compound & symmetry & functional & remark & compression modulus [GPa] \\
\hline
rhombohedral ordered In$_{0.4}$Ga$_{0.4}$Al$_{0.2}$As & R3m & PBEsol & - & 63 \\
Nb4SiC2P & P-6m2 & PET-OMAD-S (machine-learned potential) & - & 208 \\
tetragonal CsLiZnSe$_{2}$ & I$\bar{4}$m2 & PET-OMAD-S (machine-learned potential) & - & 29 \\
hexagonal TaPdCu & P$\bar{6}$m2 & EAM (force field) & - & 158 \\
orthorhombic ordered Ta$_{0.5}$Nb$_{0.5}$Sb & Pmm2 & PBEsol & - & 144 \\
monoclinic MgBeGe$_{2}$As$_{2}$P$_{2}$ & C2 & PBEsol & - & 71 \\
tetragonal Au$_{2}$AgIn$_{2}$Sn & P$\bar{4}$m2 & PBEsol & - & 81 \\
rhombohedral In$_{5}$B$_{2}$Sb$_{3}$As$_{4}$ & R3m & PET-OMAD-S (machine-learned potential) & - & 56 \\
HfTiSe3S & C2 & rVV10 & - & 36 \\
Sn3GeSi & R3m & GFN1-xTB (tight binding) & - & 64 \\
rhombohedral Y$_{2}$SnC & R$\bar{3}$m & PET-OMat-S (machine-learned potential) & - & 73 \\
Ta3TiW2C3 & P3m1 & PET-OMat-S (machine-learned potential) & doubtful: the cell is unstable against strain in DFT & 237 \\
hexagonal NbNiSi & P$\bar{6}$2m & PBEsol & - & 217 \\
tetragonal YTiPt & P4/nmm & PET-OMat-S (machine-learned potential) & - & 98 \\
tetragonal LaRuCuB$_{2}$ & I$\bar{4}$m2 & PET-OMat-S (machine-learned potential) & - & 122 \\
orthorhombic ordered Sn$_{0.5}$Ge$_{0.5}$S$_{0.5}$Te$_{0.5}$ & Pmn2$_{1}$ & LDA & - & 33 \\